[r2SCAN] WP (I41md): DOS within ~0.2 eV of EF = 0.506 states/eV per atom, average Fermi velocity = 4.972 10⁵ m/s, unscreened plasma energy averaged over polarisation directions = 5.092 eV, Drude plasma frequency for light polarized in the basal plane = 4.954 eV, Drude plasma frequency for light polarized along c = 5.357 eV, orientationally averaged ρλ figure of merit = 10.47 10⁻¹⁶ Ω m²
[PET-OMat-S (machine-learned potential)] ordered Ba0.125Sr0.875Sn2 (Pm) (remark: without LO-TO splitting): top zone-centre optical mode = 183 1/cm